Calculated properties

hexagonal Al2B2P3N (space group P-6m2) was studied in rVV10, where its enthalpy of formation equals 0.15 eV per atom.
Within PBE, orthorhombic barium orthostannate (Ba2SnO4) (space group Pbam) is found to have an enthalpy of formation of -2.26 eV per atom.
cubic aluminum nitride (AlN) (space group Fm-3m) was studied in LDA, where its aggregate compressional wave velocity VP equals 11.80 km s⁻¹, its transverse elastic wave velocity in the polycrystal equals 7.565 km s⁻¹ and its elastic Debye temperature θD equals 1236 K. As measured, AlN (P63mc) has a longitudinal speed of sound of 10.72 km/s (ceramic, hot pressed, 1% porosity) and a Debye temperature of 1150 K (298 K). As measured, AlN (wurtzite, P63mc) has a transverse speed of sound of 6333 m/s.
Within PBE, the (010) surface of SnGe4Si (space group Imm2) (6.2 Å film, hydrogen-capped) (remark: doubtful: it includes the strain energy of another functional's geometry) is found to have an E_surf with the bulk solid and H2 molecules as reference states of 0.321 J/m2.
Within HSE06@PBE, the (0001) surface of α-Ga2O3 (space group R-3c) (6.8 Å film) is found to have a calculated E_gap of 4.53 eV. In experiments on bulk Ga2O3 (α, corundum, R-3c), the band gap is 5.1 eV.
orthorhombic Ga3As2N (space group Cmc21) was studied in PW91, where its calculated E_gap equals 0.40 eV.
The (11-20) surface of CuCrSe2 (space group R3m) (5.5 Å film) was studied in r2SCAN (remark: doubtful: it includes the strain energy of another functional's geometry), where its E_surf equals 0.61 J/m2.
Within PET-OMat-S (machine-learned potential), the (10-10) facet of rhombohedral PtRh (space group R-3m) (3.9 Å thick film) is found to have an E_surf of 2.02 J/m2.
Within PBEsol, the (100) facet of orthorhombic Al3Ni2Pt (space group Cmmm) (6.2 Å thick film) is found to have a mean nearest-neighbour (NN) spacing of 2.473 Å, a z_max − z_min of the slab's atomic positions of 4.376 Å and a shortest nearest-neighbor distance of 2.417 Å.
Within PBEsol, the (010) facet of orthorhombic Pt5PdGe3 (space group Amm2) (11.6 Å thick film) is found to have a N(E) within ~0.2 eV of EF of 0.332 states/eV per atom.
Within revPBE, N substituting for O (site 1 of 6) in Pb3ZrTi2O9 (space group Pmm2) (5.56% N) is found to have a calculated largest energy gap near the Fermi level of 2.144 eV and a calculated highest occupied to lowest unoccupied eigenvalue gap of 0.000 eV.
Within optB88-vdW, a neutral vacant tin site (next to 3 C) in trigonal Sn3Si5C4Ge4 (space group P3m1) (48-atom simulation cell) is found to have a N(E) within ~0.4 eV of EF of 0.207 states/eV per atom.
The (001) facet of monoclinic CoIrSi2 (space group P21) (13.7 Å thick film) was studied in PBEsol, where its E_surf equals 1.82 J/m2.
trigonal GaAlIn2Te4 (space group P3m1) was studied in MACE-MPA-0+D3(BJ) (machine-learned potential), where its volume equals 32.6 A^3/atom.
SnSi3S8 (space group C2) was studied in PBEsol (remark: doubtful: it includes the strain energy of another functional's geometry), where its enthalpy of formation equals -0.57 eV per atom.
Within HSE06, a neutral vacant oxygen site (site 4 of 5) in a sheet of niobium(V) oxide (Nb2O5) (28-atom simulation cell) is found to have a calculated largest energy gap near the Fermi level of 3.602 eV, a calculated highest occupied to lowest unoccupied eigenvalue gap of 0.377 eV and a max. atomic spin moment ms of 0.704 μ_B.
Within PBE+D3(BJ), a neutral tungsten antisite on the molybdenum site (next to 3 Se and 3 Te) in trigonal Mo2W2Se7Te (space group P3m1) (36-atom simulation cell) is found to have a mean radial displacement of the defect's first coordination shell (positive outward) of 0.006 Å and a maximum atomic displacement in the host lattice of 0.007 Å.
Within WC, the (010) facet of orthorhombic HgCd2STe2 (space group Imm2) (8.9 Å thick film) is found to have an E_vac − E_CBM of 4.33 eV.
Within PBEsol0, the (100) facet of anti-K2NiF4-type Ca4P2O (11.3 Å thick film) is found to have a VBM depth below vacuum of 3.53 eV.
Within PBE, the (110) facet of orthorhombic LaSO (space group Cmce) (5.4 Å thick film) (remark: doubtful: it includes the strain energy of another functional's geometry) is found to have an E_surf of 0.89 J/m2.
Within PET-OMat-S (machine-learned potential), the (110) facet of tetragonal Ru2TiTa (space group P4/mmm) (6.5 Å thick film) is found to have an E_surf of 2.28 J/m2.
Within PET-MAD-S 1.6 (machine-learned potential), the (110) facet of cubic cesium hexafluorogermanate (Cs2GeF6) (space group Fm-3m) (6.5 Å thick film) is found to have an E_surf of 0.19 J/m2.
Within PBE, the (11-20) facet of hcp platinum (9.7 Å thick film) is found to have a mean nearest-neighbour (NN) spacing of 2.637 Å, a z_max − z_min of the slab's atomic positions of 7.940 Å and a shortest nearest-neighbor distance of 2.609 Å.
Within HSE06, a neutral vacant nitrogen site (site 2 of 2) in beta-silicon nitride (28-atom simulation cell) is found to have a calculated highest occupied to lowest unoccupied eigenvalue gap of 0.000 eV.
Within PBEsol, the (11-20) surface of SnSi3 (space group P3m1) (4.0 Å film, hydrogen-capped) is found to have an E_surf with the bulk solid and H2 molecules as reference states of 0.170 J/m2.
Pb substituting for Sc in a sheet of GeSc2Te4 (1 in 8) was studied in PBEsol, where its unit cell dimension a equals 4.136 Å, its thickness d from the bottommost to the topmost atom equals 10.39 Å, its average of the 6 shortest interatomic distances from the doping site equals 3.157 Å and its areal strain based on area per atom equals 1.327 %.
Substitutional molybdenum on the niobium site (site 2 of 2) in rhombohedral Nb3HfC4 (space group R-3m) (substituted fraction x = 1/12) was studied in PBEsol, where its N(E) within ~0.4 eV of EF equals 0.316 states/eV per atom.
Within PBEsol, tetragonal ordered KBr0.5Cl0.5 (space group P4/mmm) is found to have a calculated largest energy gap near the Fermi level of 4.345 eV and a calculated highest occupied to lowest unoccupied eigenvalue gap of 4.345 eV.
A neutral vacant lithium site in trigonal GaLiSSe (space group P3m1) (36-site supercell, all Δμ = 0 relative to the elemental phases) was studied in PBE, where its ΔEf equals 2.39 eV.
Within LDA, TiW3Fe8 (space group P3m1) is found to have a N(E) within ~0.4 eV of EF of 1.369 states/eV per atom.
Within LDA, a sheet of AsNbS4 (space group Cm) (2 layers) (remark: doubtful) is found to have a work function Φ of 6.04 eV.
SrCu2O3 (space group Pmmn) was studied in PBE, where its volume equals 13.7 A^3/atom.